Computed values

According to hybrid DFT (HSE06), a normal As-As bond close to the interface between Al2O3 and the As-terminated GaAs(001) surface (1.5 Å into the GaAs from interface 2, the lower As-terminated (001) face of GaAs against Al2O3, at a site bonded to 1 Al + 1 As + 2 Ga, Fermi level at the VBM of GaAs) (remark: one site in one model; a lower state of another sort isn't counted; not checked against measurements) has a formation energy from the neutral site as built, charge 0 of 0.00 eV. At the DFT (r2SCAN) level, a regular Si atom (as a self-trapping site) near the interface of amorphous SiO2 on amorphous InGaZnO4 (model 2) (6.1 Å into the amorphous SiO2 from interface 2, at a site bonded to 4 O, Fermi level at the VBM of amorphous InGaZnO4) (remark: one site in one model; not checked against measurements) shows a formation energy from the neutral site as built, charge 0 of 0.00 eV. According to HISS, a regular O atom (as a self-trapping site) near the interface of amorphous Al2O3 on amorphous InGa3Zn2O8 (1.9 Å into the amorphous Al2O3 from interface 2, at a site bonded to 2 Al, Fermi level at the VBM of amorphous InGa3Zn2O8) (remark: one site in one model; not checked against measurements) has a formation energy from the neutral site as built, charge +2 of -2.65 eV, a formation energy from the neutral site as built, charge +1 of -1.29 eV and a formation energy from the neutral site as built, charge 0 of 0.00 eV. According to DFT (r2SCAN), a regular Si atom (as a self-trapping site) near the interface of nitrided SiO2 on Si(001) (1.3 Å into the amorphous SiO2 from interface 1, at a site bonded to 2 N + 2 O, Fermi level at the VBM of Si) (remark: one site in one model; not checked against measurements) has a formation energy from the neutral site as built, charge 0 of 0.00 eV. According to hybrid DFT (HSE06), a regular Hf atom (as a self-trapping site) near the interface of La-doped HfO2/SiO2 on Si(001) (3.9 Å into the amorphous HfO2 from interface 2, the first interface of SiO2 with HfO2, at a site bonded to 5 O, Fermi level at the VBM of Si) (remark: one site in one model; not checked against measurements) has a formation energy from the neutral site as built, charge 0 of 0.00 eV.